First-principles data

Q: What does DFT-HSE06 give for the W–H complex (W_Hf–H_i) in baddeleyite-type HfO2 (global-minimum configuration found for each charge state) (remark: the supercell may bias an open shell's anisotropy; not checked against measurements)?
A: The strain derivative of the defect formation energy, dE_f/dε, for biaxial tension in the (001) plane, q = +1, E_F at the VBM is 21 meV/% and the strain derivative of the defect formation energy under uniaxial tension along [100], charge state +1, Fermi level at the VBM is 22 meV/%.

Task: estimate the LAK ΔSCF on r2SCAN geometries result for an O atom (bonded to 3 Hf at 1.98 to 2.27 Å; 4.3 Å into the amorphous HfO2 from the electrode's outer plane) in a stack of amorphous HfO2 layer between (001)-oriented Ti3AlC electrodes (remark: atoms' shifts narrowly missed their lab check; one small model of the interface; the stack's own moments are left out; the shift's zero is unsure by a few tenths of an eV).
Answer: O 1s binding energy shift relative to the average in amorphous HfO2 at 3 to 5.5 Å from the metal -0.32 eV

Task: estimate the harmonic transition-state theory on rev-vdW-DF2 result for the decomposition of adsorbed Al(CH3CH(CH3)O)(C2H5) to adsorbed Al(C2H5) and CH3CH(CH3)O fragments on the Al-terminated (110) surface of γ-TiAl (remark: this method missed its lab check on barriers).
Answer: log10 k_fwd (s⁻¹) at 200 °C 7.1, log10 k_fwd (s⁻¹) at 300 °C 8.1, log10 k_fwd (s⁻¹) at 400 °C 8.7 and log10 of the site-normalized backward rate constant in s⁻¹ at unit coverages, 300 °C 9.1

Q: What does LAK + Boltzmann transport with a constant relaxation time give for Sr3Ge2N2 (space group P21/m, #11) (after r2SCAN structural relaxation, unit cell with b < a < c) (remark: the same calculation in r2SCAN missed its lab check on Hall coefficients for a constant mean free path; so anisotropic that a polycrystal's value can lie far from the mean; numerically unsure, as it hardly conducts in one direction)?
A: The ordinary Hall effect (OHE) coefficient averaged over orientations at 295 K (weak field, negative for electrons) is 3.99 ×10⁻¹⁰ m³/C.

Q: What does rev-vdW-DF2//r2SCAN+rVV10 give for the reaction [C4H9O3P]H* + HfI4 → [C4H9O3P]HfI3* + HI at a full inhibitor layer of butylphosphonic acid (bound by BuPO3H2 + OH* → PC4H10O3* + H2O; 3.4 per nm²) on amorphous SiO2 with 4.1 OH per nm² (1.45 nm² cell) (remark: not checked against measurements; a chelated product may be lower; one patch of a glass that a learned potential made; the slab has a lower form)?
A: The ΔE_r for forming the adsorbed products from the non-interacting reactants is -1.28 eV and the reaction energy to the fully separated products, referenced to the separated reactants is -0.81 eV.

Task: estimate the DFT-r2SCAN result for an In atom (bonded to 5 O at 2.06 to 2.21 Å) (the highest in coupling of 3 such) in amorphous indium gallium zinc oxide with an atomic ratio of In:Ga:Zn = 10:1:1 (quenched sample no. 1, free of defects) (remark: such values missed their lab check, which had only other elements; a learned potential made the glass; the sign means little, as η is near 1).
Answer: quadrupole coupling constant C_Q of ¹¹⁵In 258 MHz and η_Q 0.97

Q: What does RPBE//rev-vdW-DF2 give for splitting of Si3H8* into SiH3SiH2* + SiH3* on the mixed cobalt/silicon-terminated CoSi(100) surface (remark: it probably has a faster way to split)?
A: The E_TS relative to the gas-phase reactant is -1.66 eV.

Task: estimate the DD-PBE0 on HSE06 geometries result for Ti on In's site next to interstitial O in bixbyite In2O3 (space group Ia-3) (charge 0, spin 1/2, on the In site with 6 O at a mean 2.19 Å, about C1 symmetry, nucleus: Ti with 7 O at 1.85 to 2.23 Å, part of the defect, 1.85 Å from the atom with the most spin) (remark: not checked against measurements; this charge is never the stable one).
Answer: C_Q(⁴⁷Ti) -38.6 MHz

Task: estimate the r2SCAN+rVV10 result for the band of the O-H stretch of OH bonded to Si (one mode per cell) at the reacting site before the step O-H* + SiMe3(NMe2) → O-SiMe3* + HNMe2 on (OH + H)/Si(100)-(2×1) with one pair on every dimer and all pairs oriented alike along the row (computational cell 1.2 nm² in area).
Answer: ω_harm 3785 cm^-1, anharmonic wavenumber estimated from a Morse potential 3596 cm^-1 and harmonic frequency ω of the deuterated analog (D for H) 2756 cm^-1

Task: estimate the r2SCAN-D4//PBE0-D3(BJ) result for the gas-phase reaction GeI4 + H2O → GeI3(OH) + HI (remark: not checked against measurements).
Answer: reaction enthalpy at 298 K 42.3 kJ/mol

Task: estimate the B3LYP-D4/C-PCM result for the third transition state in the aqueous cleavage of the Si-N bond of Si(OPO(OH)2)(OH)2-NHSiH3 (a cluster model of nitride in phosphoric acid) by HF2⁻ (3 further explicit waters, etchant at 1 mol/L, associative path; at this point: Si-N breaks).
Answer: d(Si–N) for the bond to the leaving group 2.563 angstrom and imaginary frequency magnitude 96 cm^-1

Q: What does ωB97M-V//ωB97X-D3(BJ) give for gaseous TeO2F2 (name: difluorodioxotellurium)?
A: The O 2p contribution to the orbital occupied by the extra electron at the optimized anion geometry is 40 %, the F 2p contribution to the orbital occupied by the extra electron at the optimized anion geometry is 20 %, the Te 5s contribution to the orbital occupied by the extra electron at the optimized anion geometry is 19 %, the Te 5p contribution to the orbital occupied by the extra electron at the optimized anion geometry is 16 %, the fraction of the relaxed anion's excess-electron orbital outside the occupied free-atom shells is 5 % and the r_rms (added-electron orbital, anion at its optimized geometry) is 1.9 angstrom.

Task: estimate the CCSD(T)//ωB97X-D3(BJ) result for gaseous TeH(vinyl) (name: hydrido(vinyl)tellurium) (remark: not checked against measurements).
Answer: ionization energy without geometry relaxation 8.36 eV and IE_ad 8.23 eV

Task: estimate the LAK on r2SCAN geometries result for a Zn atom (bonded to 4 O; 2.39 Å from the defect) at interstitial H (charge -1; as a hydroxyl; nearest metals Zn at 2.4 Å, Zn at 2.5 Å, In at 2.6 Å, Zn at 2.7 Å and In at 2.9 Å) in amorphous In-Zn oxide (In:Zn = 1:5) (remark: such values missed their lab check; a learned potential made the glass; it may ionize in a larger cell; metals trap two of the electrons, and in HSE06 such forms are almost never as stable as charge +1).
Answer: C_Q(⁶⁷Zn) 15.7 MHz

Task: estimate the DFT-HSE06 result for interstitial As in Dy2O3 (space group Ia-3) (with the pure elements as reservoirs) (remark: a lower state may be missing; an unsure finite-size correction; the guest's 4f shell is frozen; not checked against measurements).
Answer: defect formation energy at the valence band maximum (q = +5) -5.66 eV

Q: What does DD-RSH-CAM give for B-site Mg (Mg_B) in hexagonal BN (remark: this method missed its lab check)?
A: The upper limit of the stable charge-state range is 1 e and the lowest stable net charge is -1 e.

Task: estimate the rev-vdW-DF2 result for an antiparallel bilayer of WSi2N4 on MoSi2N4 in AbBcBbA CbBaBbC stacking (site letters run upward, cations lowercase and anions uppercase, layers constrained to equal in-plane lattice constants) (remark: not checked against measurements; sensitive to the choice of valence shells).
Answer: energy relative to AbBcBbA BaAcAaB stacking 38.57 meV per unit cell and vertical distance between the nearest atomic planes of adjacent layers 3.120 angstrom

Q: What does harmonic transition-state theory on rev-vdW-DF2 give for the reaction CH3OH* + F* → CH3O* + HF* on W(110) (remark: this method missed its lab check on barriers)?
A: The log10 of the site-normalized backward rate constant in s⁻¹ at unit coverages, 300 °C is 9.9.

Q: What does DFT (LDA) give for Hf0.5Zr0.5O2:(Ga,F) in the polar Pca2₁ phase, 3.12% cation-site Ga and 1.56% anion-site F (zero stress, single Zr16Hf15GaO63F SQS, lowest-energy unconstrained switching path found, 32 f.u. reversed) (remark: not checked against measurements; its saddle is one of uniform reversal)?
A: The ferroelectric switching barrier is 44.6 meV per formula unit.

Q: What does DFT-HSE06 give for antisite Al on the N sublattice (Al_N) in AlN (charge 0, spin 1, about C3v symmetry, nucleus: N with 4 Al at 1.87 to 1.92 Å, 3.17 Å from the atom with the most spin, mean of 6 alike) (remark: the sign means little, as η is near 1)?
A: The ¹⁴N NQCC is 0.36 MHz and the quadrupolar asymmetry parameter η_Q is 0.96.

Task: estimate the r2SCAN ΔSCF on r2SCAN+rVV10 geometries result for a C atom (in CH3Zn; bonded to 3 H and Zn) of reacted ZnMe2 (split into CH3Zn (on Cu) and CH3 (on Cu)) on Cu(111) (clean surface) (surface coverage 1.14 nm⁻²) (remark: not checked against measurements; other products may be lower).
Answer: initial-state part of the C 1s shift (relative to C bonded to 3 H and Zn in gaseous ZnMe2, after adding the adsorbate-free surface's work function) 0.53 eV

Task: estimate the r2SCAN+rVV10//rev-vdW-DF2 result for *CoCl2 + *SiCl3 → *CoCl + *SiCl4 on Si-terminated CoSi2(111) (remark: the same calculation in rev-vdW-DF2 missed its lab check; further bonds break past the saddle).
Answer: energy barrier measured from the isolated adsorbed reactants 1.35 eV

Task: estimate the ωB97M-V/C-PCM//B3LYP-D4 result for F⁻-induced rupture of the Si–Si bond in the model silicon cluster Si(SiH3)F2-SiH3 in water with NH4⁺ present (extra explicit H2O: 3, etchant: 1 mol/L, preassociated, mechanism: associative, path: alternative to lowest found) (remark: this method missed its lab check; rough, as a constrained structure stands in for a saddle).
Answer: largest free energy barrier at 25 °C measured from the reactants or any preceding minimum 64.4 kJ/mol

Task: estimate the DFT-r2SCAN result for an O atom (bonded to 1 In, 1 Ga and 2 Zn; 2.92 Å from the defect) at interstitial H (charge -1; as a hydroxyl; nearest metals Ga at 2.4 Å, Ga at 2.4 Å, Zn at 2.5 Å, In at 3.1 Å and In at 3.2 Å) in a-InGaZnO4 model prepared by cooling at 3 K/ps (remark: such values missed their lab check; a learned potential made the glass; metals trap two of the electrons, and in HSE06 such forms are almost never as stable as charge +1; includes a lasting rearrangement of the glass).
Answer: ¹⁷O quadrupole coupling C_Q (eQV_zz/h) -2.64 MHz and η_Q 0.36

Q: What does DFT-HSE06 give for a single Y atom adsorbed on a suspended 2H-MoTe2 monolayer (remark: not checked against measurements)?
A: The binding energy of the free neutral atom to the sheet (positive if bound) is 1.59 eV.

Q: What does RPBE give for hcp Ru (space group P63/mmc) (remark: not checked against measurements)?
A: The λ_ep is 0.467, the a-axis transport EPC constant is 0.495, the transport EPC constant λ_tr (c axis) is 0.469 and the logarithmic mean phonon energy, ω_log is 22.5 meV.
Experimentally, it has an electron–phonon coupling constant of 0.47 (hcp).

Task: estimate the DFT-HSE06 result for an O vacancy with added H near the interface of HfO2 on Si(001) (0.3 Å into the amorphous HfO2 from interface 1, the upper (001) face of Si against HfO2) (remark: one site in one model; one charge is only metastable; the passivant doesn't stay bonded at the defect; its depth differs with its charge; this method missed its lab check).
Answer: thermodynamic transition level ε(+1/0) relative to the Si valence band maximum 1.76 eV and thermodynamic transition level ε(+1/-1) relative to the Si valence band maximum 1.19 eV

Q: What does DD-PBE0 on HSE06 geometries give for Ge on Ga's site next to a vacancy of Ga in wurtzite GaN (space group P63mc) (charge -1, spin 1/2, about Cs symmetry, nucleus: N with 4 Ga at 1.94 to 1.97 Å, 2.97 Å from the atom with the most spin)?
A: The a_iso(¹⁴N) is 4.45 MHz, the nitrogen-14 anisotropic hyperfine parameter (A∥ − a)/2 is 2.26 MHz, the ¹⁴N NQCC is 0.13 MHz and the atomic spin population (Voronoi partitioning) is 0.039 electrons.

Q: What does DFT-r2SCAN give for Sc-doped wurtzite AlN with Sc on 16.7% of cation sites ((0001) film, in-plane biaxial strain -2%, a single quasi-random Al40Sc8N48 configuration) (remark: not checked against measurements)?
A: The cell parameter a is 3.120 angstrom and the lattice constant c is 5.087 angstrom.

Task: estimate the DFT-HSE06 result for C on Al's site next to a vacancy of Al in alpha-Al2O3 (space group R-3c) (charge +3, spin 5/2, about C1 symmetry, nucleus: Al with 6 O at 1.83 to 2.00 Å, 1.98 Å from the atom with the most spin) (remark: the isotropic part lacks core polarization).
Answer: a_iso(²⁷Al) -7.83 MHz and ²⁷Al anisotropic hyperfine constant b (A∥ = a + 2b) 0.08 MHz

Task: estimate the DFT-HSE06 result for Pt3Sb2 (space group Ibam, #72) (after r2SCAN structural relaxation, unit cell with c < a < b).
Answer: ballistic conductance per unit area across the (001) plane 0.330 ×10¹⁵ S/m², ballistic conductance per unit area across the (100) plane 0.271 ×10¹⁵ S/m², ballistic conductance per unit area across the (010) plane 0.299 ×10¹⁵ S/m², ballistic conductance per unit area across the (110) plane 0.303 ×10¹⁵ S/m², ballistic conductance per unit area across the (101) plane 0.308 ×10¹⁵ S/m² and ballistic conductance per unit area across the (011) plane 0.329 ×10¹⁵ S/m²

Q: What does DFT (LDA) give for polar orthorhombic (Pca21) Hf0.5Zr0.5O2 with Sc on 3.12% of the cation sites and Ta on 3.12% of the cation sites (stress-free, one quasi-random Hf15Zr15ScTaO64 cell) (remark: not checked against measurements)?
A: The bulk modulus K (VRH) is 230 GPa and the VRH shear modulus is 115 GPa.